Simulation summary

crystal; system; theory; remark; mean radius R1 of the first coordination shell of Mo [Å]; distance from Mo to its closest neighboring atom [Å]; maximum nearest-neighbour distance of Mo [Å]; off-centre displacement of molybdenum [Å]; supercell magnetic moment per dopant atom [μ_B]; mean bond distance between the atom to be replaced and its first neighbours in the perfect host crystal [Å]
rutile GeO2 (P42/mnm) with Mo on 2.08% of the Ge sites (7.5×10²⁰ cm⁻³); periodic array of neutral dopants, at the undoped r2SCAN lattice, site symmetry mmm; r²SCAN; not checked against measurements; 1.985; 1.968; 1.994; 0.00; 2; 1.888